Calculated properties

Nd2O2Se (01-11)/Ba3Nb2O8 (01-12) heterostructure by r²SCAN+rVV10 with HSE06 band edges (remark: 4f levels left out) → VBO (Nd2O2Se − Ba3Nb2O8) 2.63 eV, CBO (Nd2O2Se − Ba3Nb2O8) -0.573 eV